Calculations on IrRhPt₄Al₄ (C2/m) with rev-vdW-DF2 (remark: doubtful: it includes the strain energy of another functional's geometry) yield an energy of mixing from RhPt2Al2 and IrPt2Al2 in the P-3m1 structure of 0.092 meV/atom.